DFT results

bixbyite In2O3 (Ia-3), Be on In's site, charge 0, spin 1/2, on the In site with 6 O at a mean 2.19 Å, about C1 symmetry, nucleus: In with 6 O at 2.11 to 2.25 Å, 2.25 Å from the atom with the most spin
functional: PBEsol on HSE06 geometries
remark: a lower, rearranged state exists; the isotropic part lacks core polarization
¹¹⁵In isotropic hyperfine constant: -65.2 MHz
axial component of the ¹¹⁵In hyperfine tensor, (A∥ − a_iso)/2: -2.02 MHz

indium monophosphide (InP), As substituting for In, charge +1, spin 1/2, about Td symmetry, nucleus: In with 4 P at 2.55 to 2.61 Å, 2.61 Å from the atom with the most spin, mean of 12 alike
functional: r2SCAN on HSE06 geometries
remark: the isotropic part lacks core polarization; in a test radical the isotropic part was over 25% off the all-electron value
¹¹⁵In isotropic hyperfine constant: -13.8 MHz
axial component of the ¹¹⁵In hyperfine tensor, (A∥ − a_iso)/2: 1.28 MHz